Formula & Symmetry & System & Method & Remark & Result \\
\hline
GeNb3C3Sn & Pmm2 & - & r2SCAN-L & - & DOS within ~0.2 eV of E$_{F}$ 0.500 states/eV per atom \\
monoclinic NaLiCdI$_{4}$ & #10 & - & BLYP & - & CBM effective mass 0.50 m_e \\
cubic Sr$_{2}$RuAlO$_{6}$ & #225 & +1.5% (001) biaxial strain, out-of-plane dimension fixed & PBEsol+DMFT & not the ground state & largest persistent d-electron local moment in the paramagnet 2.308 Bohr magnetons; largest equal-time local magnetic moment of any d shell 2.632 Bohr magnetons \\
MoPt2-type VPt$_{2}$ & - & -1.5% (010) biaxial strain & HSEsol & - & DOS within ~0.2 eV of E$_{F}$ 0.453 states/eV per atom; Fermi velocity averaged over the Fermi surface 7.004 10⁵ m/s; energy difference ΔE with respect to the unstrained lattice 7.625 meV atom⁻¹; avg. in-plane stress (+ = tension) -6.393 GPa \\
tetragonal LaPtSb & #109 & - & HISS & - & DOS within ~0.2 eV of E$_{F}$ 0.371 states/eV per atom \\
rhombohedral InGa$_{4}$P$_{5}$ & #160 & ε = +2% along [0001], all other strain components zero & SG4 & - & energy difference ΔE with respect to the unstrained lattice 4.006 meV atom⁻¹; uniaxial normal stress (compression negative) 3.186 GPa \\
orthorhombic Ti$_{2}$VSi$_{3}$ & #38 & +0.8% (100) biaxial strain & DFT (r2SCAN) & - & first-shell Ti bond distance (max.) 2.941 Å; relative change in the (100) interplanar spacing -0.799 % \\
Ti2NbAl9 & P-3m1 & - & BEEF-vdW & - & volume 15.8 Å3/atom \\
trigonal Al$_{6}$PAs$_{4}$Sb & #156 & - & hybrid DFT (HSE06) & - & calculated direct gap E$_{g}$,dir 1.288 eV; hole effective mass m$_{h}$* harmonically averaged over directions 0.291 m_e \\
orthorhombic MgZn$_{3}$Y$_{2}$Si$_{4}$ & #69 & - & PET-MAD-S 1.6 (machine-learned potential) & - & Debye temperature derived from elastic moduli 365.3 K \\
wurtzite CdS & #186 & uniaxially strained by -1% along [0001] & SCAN & - & energy difference ΔE with respect to the unstrained lattice 0.545 meV atom⁻¹; uniaxial normal stress (compression negative) -0.656 GPa \\
beta-V2O5 & P21/m & +1.2% biaxial strain in the (001) plane & r2SCAN+D3(BJ) & - & energy difference ΔE with respect to the unstrained lattice 2.609 meV atom⁻¹; avg. in-plane stress (+ = tension) 3.013 GPa \\